Simulation summary

r²SCAN0 run on tetragonal Ge1 Pt2 Si1 Ti2 in P-4m2, sheared by +6.75% between the [001] and [110] axes finished: calculated smallest valence-to-conduction band gap at the same k-point = 2.276 eV